First-principles data

When gaseous N2H⁺ (singlet, cation of: diazenyl radical) is calculated with ωB97X-D3(BJ), the Hirshfeld charge of the N atom with no attached H is 0.34 e and the total Hirshfeld charge of the NH moiety is 0.67 e.